We ran HSE06 on InBiV2O8 (space group I-4m2) (remark: doubtful: the cell and its end members may not have kept one structure) and found that its formation energy referenced to the I41/amd phases of BiVO4 and InVO4 is 30.10 meV atom⁻¹.